First-principles data

- ZnAgAsO4 in Cmcm: DFT-HSE06 density 5.981 g/cm³, mean distance to the nearest neighbour 1.817 Å, lattice constant a 5.655 Å, lattice constant b 8.846 Å, lattice constant c 6.930 Å, mean distance from the Zn site to its 6 nearest neighbours 2.198 Å